Computed values

According to SevenNet-l3i5 (machine-learned potential), m-ZrO2 has an energy relative to the fluorite structure of -69.88 meV/atom.
At the r2SCAN+rVV10 level, m-HfO2 (remark: doubtful: it includes the strain energy of another functional's geometry) shows an energy relative to the fluorite structure of -73.70 meV/atom.